Hf$_{4}$GaSi (hafnium gallium silicide) (I422, tetragonal)
functional: PBEsol
formation energy: -0.6 eV per atom

Ta-W-Mo compound TaW$_{4}$Mo (P$\bar{3}$m1, trigonal)
functional: HSE06
remark: doubtful: it includes the strain energy of another functional's geometry
formation energy: -0.1 eV per atom

NbPtSi (niobium platinum silicide) (Pnma, orthorhombic)
functional: HSE06
remark: doubtful: it includes the strain energy of another functional's geometry
formation energy: -1.0 eV per atom

In$_{2}$AlGa$_{3}$P$_{6}$ (indium aluminum gallium phosphide) (Cm, monoclinic)
functional: PBEsol
formation energy: -0.2 eV per atom

Sr$_{3}$Ta$_{2}$TiO$_{9}$ (strontium tantalum titanium oxide) (P$\bar{3}$m1, trigonal)
functional: MACE-MPA-0 (machine-learned potential)
formation energy: -3.1 eV per atom

In$_{2}$Cs$_{2}$As$_{2}$O (C2/m, monoclinic)
functional: MS-PBEl
remark: doubtful: it includes the strain energy of another functional's geometry
formation energy: -0.7 eV per atom

Ni-Cu compound Ni$_{2}$Cu (I4$_{1}$/amd, tetragonal)
functional: MACE-MPA-0 (machine-learned potential)
formation energy: 0.0 eV per atom

W2SeTe3 (Pm)
functional: HSE06+D3(BJ)
remark: doubtful: it includes the strain energy of another functional's geometry
formation energy: -0.2 eV per atom

ZrTiAs$_{2}$ (zirconium titanium arsenide) (R3m, rhombohedral)
functional: PET-OMat-S (machine-learned potential)
formation energy: -1.0 eV per atom

Hf3P (Cmcm)
functional: PET-MAD-S 1.6 (machine-learned potential)
formation energy: -0.9 eV per atom

TiTaB$_{3}$ (titanium tantalum boride) (Cmcm, orthorhombic)
functional: MACE-MPA-0 (machine-learned potential)
formation energy: -1.0 eV per atom

U2Ni2Sn (P4/mbm)
functional: PBEsol
formation energy: -0.1 eV per atom

TaSnPtS6 (Cm)
functional: HSE06
remark: doubtful: it includes the strain energy of another functional's geometry
formation energy: -0.6 eV per atom

Ni-Pd-Cu-Sn compound Ni$_{7}$PdCu$_{4}$Sn$_{4}$ (Pmmm, orthorhombic)
functional: LDA
remark: doubtful: it includes the strain energy of another functional's geometry
formation energy: -0.1 eV per atom

1T-PdSe$_{2}$ (P$\bar{3}$m1, trigonal)
functional: BEEF-vdW
remark: doubtful: it includes the strain energy of another functional's geometry
formation energy: -0.2 eV per atom

Pd2Si (Fm-3m)
functional: vdW-DF3-opt2
remark: doubtful: it includes the strain energy of another functional's geometry
formation energy: -0.6 eV per atom
expt.: Pd2Si (P-62m): formation enthalpy -240.2 kJ/mol

WMo2S5Te (Cm)
functional: r2SCAN
remark: doubtful: it includes the strain energy of another functional's geometry
formation energy: -0.8 eV per atom

Co$_{4}$Ir$_{4}$Zr$_{3}$HfSc$_{4}$ (P$\bar{4}$3m, cubic)
functional: r2SCAN
remark: doubtful: it includes the strain energy of another functional's geometry
formation energy: -0.8 eV per atom

YZrP2 (R-3m)
functional: r2SCAN
formation energy: -1.7 eV per atom

Ni$_{8}$Sn$_{2}$Sb (nickel tin antimonide) (Immm, orthorhombic)
functional: rev-vdW-DF2
remark: doubtful: it includes the strain energy of another functional's geometry
formation energy: -0.2 eV per atom

Al$_{3}$Au$_{2}$PtTiZrHf (Pm, monoclinic)
functional: PBEsol
formation energy: -0.8 eV per atom

Cr-Ru compound CrRu$_{2}$ (Pnma, orthorhombic)
functional: HSE06
remark: doubtful: it includes the strain energy of another functional's geometry
formation energy: 0.4 eV per atom

Ta2BSe2 (R-3m)
functional: LDA
remark: doubtful: it includes the strain energy of another functional's geometry
formation energy: -0.8 eV per atom

MnTl$_{2}$SiSe$_{4}$ (I$\bar{4}$2m, tetragonal)
functional: r2SCAN
remark: not the ground state
formation energy: -0.7 eV per atom